First-principles data

aqueous [Cr(SO4)(H2O)5]⁺, octahedral, quartet, ligand bound by 1 sulfuryl O; ligand, in any protonation state: sulfate
functional: B3LYP-D4/C-PCM with no outer waters
bond length from Cr to the ligand's sulfuryl O: 1.924 Å
length of the shortest Cr–OH₂ bond: 1.996 Å
longest Cr–OH2 bond length: 2.026 Å